Calculated properties

With GGA-PBEsol, we obtain for v_Fe⁰ in FeNbF₆ [Fm-3m] (32 atoms/cell) a DOS near E_F (about ±0.4 eV) of 0.427 states/eV per atom, a spin polarization P close to the Fermi level of -95.19 %, a net spin magnetic moment per cell of 10 μ_B and a maximum spin magnetic moment on a single atom of 3.478 μ_B.

Calculations on Au₃Ag₇Ga [P3] with r²SCAN yield a DOS near E_F (about ±0.4 eV) of 0.273 states/eV per atom.

With r²SCAN, we obtain for v_Co⁰ in Ca₃CoRhO₆ [R-3c] (44 atoms/cell) (remark: doubtful: the run may have ended in a false, metastable or unconverged electronic or spin state) a DOS near E_F (about ±0.4 eV) of 0.400 states/eV per atom and a spin polarization P close to the Fermi level of -72.13 %.

With SCAN+rVV10, we obtain for Ba_Sr in SrRuCoAs₂ [I-4m2] (1 out of 5) a DOS near E_F (about ±0.4 eV) of 0.405 states/eV per atom.

With r²SCAN, we obtain for a neutral Ca interstitial in CaLaPt4Sn2 [P-6m2] (32-atom cell) a DOS near E_F (about ±0.4 eV) of 0.414 states/eV per atom.

With optPBE-vdW, we obtain for Al_Si (site 4 of 5) in Sn₅Ge₂Si₅ [Pm] (20% Al doping) a DOS near E_F (about ±0.4 eV) of 0.180 states/eV per atom.

Calculations on v_Y⁰ (next to 2 Al and 2 Se) in Y₄AlSe₂ [P2₁/m] (28 atoms/cell) with HSE yield a DOS near E_F (about ±0.4 eV) of 0.550 states/eV per atom.

Calculations on P_C (site 4 of 6) in Nb₂W₃MoC₆ [Pmm2] (16.7% P doping) with SCAN yield a DOS near E_F (about ±0.4 eV) of 0.341 states/eV per atom.

Calculations on TaCo [P21/m] with vdW-DF2 yield a DOS near E_F (about ±0.4 eV) of 0.712 states/eV per atom.

Calculations on Nb₄W₂Si₃Ge [Amm2] with r²SCAN yield a DOS near E_F (about ±0.4 eV) of 0.547 states/eV per atom, a Hill shear modulus of 126.7 GPa, a VRH-averaged elastic modulus E of 319.0 GPa, an energy of mixing ΔE_mix (reference states: Nb₂WSi₂ and Nb₂WGe₂, both in space group P4/mbm) of -0.026 meV per atom, a VRH Poisson's ratio of 0.259 and a polycrystalline longitudinal sound velocity of 6.367 km s⁻¹.

With HSE, we obtain for Mo_Ti (site 1 of 6) in Ti₂CN [P3m1] (1 out of 24) a DOS near E_F (about ±0.4 eV) of 0.240 states/eV per atom.

With DFT-LDA, we obtain for Fe3Pt2Pd2Ni3 [P4mm] a DOS near E_F (about ±0.4 eV) of 1.179 states/eV per atom, a spin polarization P close to the Fermi level of -37.48 % and a maximum spin magnetic moment on a single atom of 2.809 μ_B.

Calculations on Ca₂PdZn₄Si₃ [P-4m2] with r²SCAN yield a DOS near E_F (about ±0.4 eV) of 0.291 states/eV per atom.

With GGA-PBEsol, we obtain for Nb_Al⁰ (site 2 of 4) in Hf₃NbAl₈ [R3m] (48 atoms/cell) a DOS near E_F (about ±0.4 eV) of 0.432 states/eV per atom.

With vdW-DF-C09, we obtain for Hf_Mo in D019 MoCo₃ [P6₃/mmc] (1 out of 6) a DOS near E_F (about ±0.4 eV) of 1.001 states/eV per atom, a spin polarization P close to the Fermi level of -0.59 %, a net spin magnetic moment per cell of 0.633 μ_B and a maximum spin magnetic moment on a single atom of 0.051 μ_B.

Calculations on Rh_Ni in L12 PtNi₃ (1 out of 24) with r²SCAN+rVV10 yield a DOS near E_F (about ±0.4 eV) of 1.121 states/eV per atom, a spin polarization P close to the Fermi level of -69.53 %, a net spin magnetic moment per cell of 23.01 μ_B and a maximum spin magnetic moment on a single atom of 0.916 μ_B.